HSE06 on r2SCAN+rVV10 geometries run on monolayer MoS2 on a polar monolayer of α-In2Se3, √7×√7 on 2×2 cells, rotated by 19°, the polar layer strained to fit, as the polar layer's dipole switches from away from MoS2 to toward it (remark: not checked against measurements) finished: change in ΔEC (EC of MoS2 minus EC of the polar layer) = -1.253 eV, change in the site-averaged electrostatic potential difference (MoS2 minus polar layer) = 1.235 V